Simulation summary

At the PBEsol level, the (010) surface plane of Pd6ZnIn5 (space group C2/m) (t_film = 13.7 Å) shows a γ_surf of 0.94 J/m2.
According to HSE06, Cs2Cd2SPo2 (space group C2/m) has a formation energy per atom of -0.87 eV per atom.
According to r2SCAN, Sb substituting for Zn (next to 4 S) in Zn3S2Se (space group P31m) (5.56% Sb) has a calculated widest DOS gap near the Fermi level E_F of 1.409 eV and a calculated HOMO-LUMO gap of 0.000 eV.
According to r2SCAN, Hf3ZrFe4Cu2 (space group P1) has a formation energy per atom of 0.12 eV per atom.
At the HSE06 level, the (100) surface plane of CaPd2InGa (space group P4/nmm) (t_film = 6.5 Å) shows a work function of 3.82 eV.
According to r2SCAN, a substitutional rhenium impurity at the magnesium site (4-fold site) in Mg3BN3 (space group P4/mmm) (1/24 substitution) has a unit-cell edge length a of 3.067 Å, a c-axis length of 7.977 Å and a volume change per atom of 0.536 %.
At the HSE06 level, a substitutional sulfur impurity at the iodine site in a sheet of CaTlTeI (1/9 substitution) shows a substitution energy E_sub of 1.85 eV.
According to HSE06, the (100) surface plane of TaRuCo2 (space group I4/mmm) (t_film = 5.5 Å) has a calculated band gap of 0.00 eV.
According to PET-OMat-S (machine-learned potential), BaMo3Te3 (space group P6_3/m) has an incompressibility of 44 GPa.
According to vdW-DF2, the (110) surface of La2AsTe (space group P4/mmm) (12.5 Å film) (remark: doubtful: it includes the strain energy of another functional's geometry) has a γ_surf of 0.45 J/m2.
According to HSE06, a substitutional carbon impurity at the nitrogen site (site 1 of 2) in In3BN4 (space group P6_3mc) (1/16 substitution) has a substitution energy E_sub of 3.19 eV.
At the HISS level, a neutral magnesium-on-rhodium antisite (8-fold site) in Mg5Rh6Bi (space group C2/m) (supercell size: 36 atoms) shows an electronic DOS in a window of about ±0.4 eV centered on the Fermi energy of 0.200 states/eV per atom.
According to HSE06, a neutral silver-site vacancy (site 3 of 4) in Ag7Cu2 (space group C2/m) (supercell size: 36 atoms) has an electronic DOS in a window of about ±0.4 eV centered on the Fermi energy of 0.239 states/eV per atom.
According to PBEsol, the (11-20) surface of HfZrN2 (space group P63/mmc) (4.8 Å film) has an electronic DOS in a window of about ±0.2 eV centered on the Fermi energy of 0.563 states/eV per atom.
At the HSEsol level, the (11-20) surface plane of HfZrNb2N4 (space group P3m1) (t_film = 4.6 Å) (remark: doubtful: it includes the strain energy of another functional's geometry) shows a γ_surf of 2.75 J/m2.
According to LDA, the (100) surface plane of Si2CSn (space group Fmm2) (t_film = 9.2 Å) has a calculated lowest direct band-gap energy E_dir of 0.708 eV.
At the PBEsol level, a neutral W vacancy in WRh2Co (space group Ama2) (32-atom cell) shows an electronic DOS in a window of about ±0.4 eV centered on the Fermi energy of 0.934 states/eV per atom, a spin polarisation in the vicinity of the Fermi level of -2.62 %, a total spin moment per cell of 1.745 μ_B and a largest on-site spin moment of 0.494 μ_B.
According to WC, a (001) surface slab of Fe4Al3 (thickness ≈ 10 Å, indexed as {100} in the underlying cubic cell, Si substituted for the outermost Al) has a magnetization M of 1.21 μB/atom.
According to HSE06, a substitutional indium impurity at the tin site in ScAgSn (space group P6_3mc) (1/12 substitution) (remark: doubtful) has a substitution energy E_sub of 0.48 eV.
According to rVV10, a substitutional selenium impurity at the sulfur site (site 1 of 4) in TiMo2TaS8 (space group P-6m2) (doped with 4.17% selenium) has an electronic DOS in a window of about ±0.4 eV centered on the Fermi energy of 0.335 states/eV per atom.
According to r2SCAN, CoMnS3 (space group P2_1/m) has an electronic DOS in a window of about ±0.2 eV centered on the Fermi energy of 0.350 states/eV per atom, a spin polarisation in the vicinity of the Fermi level of 99.89 % and a largest on-site spin moment of 3.714 μ_B.
According to PBEsol, the (001) surface plane of Ba2MoO4 (space group I4/mmm) (t_film = 13.5 Å) has a γ_surf of 0.49 J/m2.
According to r²SCAN+SOC, MgScPt (space group P31m) has an electronic DOS in a window of about ±0.4 eV centered on the Fermi energy of 0.691 states/eV per atom.
According to PBEsol, a neutral indium-site vacancy in ScInGaN3 (space group Cc) (supercell size: 36 atoms) has a total spin moment per cell of 3 μ_B and a largest on-site spin moment of 0.538 μ_B.
According to HSE06, ScIn2GaO6 (space group Cm) has a calculated widest DOS gap near the Fermi level E_F of 3.690 eV and a calculated HOMO-LUMO gap of 3.690 eV.
At the r2SCAN level, the (10-10) surface plane of Ti3TaSn2 (space group P-3m1) (t_film = 16.1 Å) shows a mean NN distance of 2.765 Å, a height difference between the highest and lowest nuclei in the film of 15.19 Å and a closest atom–atom distance of 2.702 Å.
At the optB88-vdW level, body-centered cubic Ta shows an electronic DOS in a window of about ±0.4 eV centered on the Fermi energy of 1.390 states/eV per atom, a Hill shear modulus of 57.21 GPa, a VRH Young's modulus of 156.5 GPa, an elastic stiffness constant C11 of 260.9 GPa, an elastic stiffness constant C12 of 165.2 GPa and an elastic stiffness constant C44 of 64.43 GPa. In the lab, it shows a shear modulus of 68.61 GPa (cubic, 298 K), a Young's modulus of 185 GPa (bcc, 293 K), a C11 of 260.23 GPa (cubic, single crystal, 298 K), a C12 of 158 GPa (bcc, single crystal) and a C44 of 82 GPa (bcc, 300 K, adiabatic).
According to LDA, a substitutional germanium impurity at the tin site in Ca6Sn2NF (space group I4/mmm) (1/6 substitution) has a calculated HOMO-LUMO gap of 0.049 eV.
According to r²SCAN+D3(BJ)-ATM, a substitutional phosphorus impurity at the oxygen site (2-fold site) in RbIO3 (space group Pmn2_1) (1/24 substitution) has a total spin moment per cell of 1 μ_B and a largest on-site spin moment of 0.496 μ_B.
At the BEEF-vdW level, a neutral boron interstitial defect in MnFe5Co2 (space group I4/mmm) (32-atom supercell, referenced to the pure elements) (remark: doubtful: it includes the strain energy of another functional's geometry) shows an E_form of 1.00 eV.
According to PET-OMat-S (machine-learned potential), ZrCoZn4 (space group Pmma) has an incompressibility of 107 GPa.
According to HSEsol, a substitutional gallium impurity at the lithium site in LiNbO3-type LiTaO3 (1/8 substitution) (remark: doubtful: the moment doesn't fit the electron count, so bands are partly filled on this k-mesh) has a calculated widest DOS gap near the Fermi level E_F of 4.947 eV, a calculated HOMO-LUMO gap of 0.000 eV, a total spin moment per cell of 0.750 μ_B and a largest on-site spin moment of 0.116 μ_B. When undoped LiTaO3 (R3c) is measured, the band gap is 4.7 eV.